Simulation summary

When Ba1 Ge1 Mn2 Pb1 [Cmcm] is calculated with r²SCAN (remark: not the ground state), the volume is 25.9 Å³ per atom.
We ran PBEsol on ordered Mg0.75Hg0.25S [P-43m] and found that its calculated band gap is 1.92 eV.
We ran PBEsol on Cl1 H2 Lu1 S2 [P2_1/m] and found that its mean electron mass is 0.63 electron masses.
When La2 Rb2 S1 Se3 [P3m1] is calculated with DD-r²SCANH, the calculated band gap is 3.82 eV.
When Fe5 Ga1 [C2/m] (uniaxial ε_[010] = +2.4%, ε⊥ = 0) is calculated with r²SCAN, the net moment is 2.13 μB per atom.
We ran rSCAN on Ge4 Pd1 Pt3 [Pm] (remark: doubtful: it includes the strain energy of another functional's geometry) and found that its energy of formation is -0.47 eV per atom.
When B2 TiIr is calculated with MACE-MPA-0 (machine-learned potential), the energy of formation is -0.78 eV per atom.
When Cu1 Ga1 Nb4 [I422] is calculated with PBEsol, the lowest optical phonon at the zone centre (negative if imaginary) is 109.6 cm⁻¹.
When Al1 N1 [P4_2/mnm] (uniaxial [110] strain of +1.5%) is calculated with r²SCAN, the energy relative to the unstrained cell is 2.273 meV/atom and the uniaxial stress, positive in tension is 4.730 GPa.
We ran mBEEF on wurtzite MgTe [P6_3mc] (P = 2 GPa) and found that its calculated band gap is 3.69 eV. When MgTe (β, wurtzite, P63mc) at ambient pressure is measured, the band gap is 3.49 eV (direct).
We ran SevenNet-0 (machine-learned potential) on Pd2 Ta3 [I4/mmm] (+2% (001) biaxial strain) and found that its energy relative to the unstrained cell is 5.104 meV/atom and its mean in-plane stress, positive in tension is 2.405 GPa.
We ran mBEEF on Cu1 Hf1 Nb1 [P4/nmm] and found that its energy of formation is -0.12 eV per atom.